Calculated properties

Compound & Space group & System & Functional & Energy relative to the Pmm2 ordering with 17% unlike pairs [meV atom⁻¹] \\
\hline
TaNbN2 & Pmm2 & ordered, space group Pmm2, 50% unlike pairs & PET-MAD-S 1.6 (machine-learned potential) & -7.989 \\